DFT results

HSE06 run on BaPd2Al [R-3m], Zn_Al, site fraction 1/8 finished: density of states within about 0.4 eV of the Fermi level = 0.386 states/eV per atom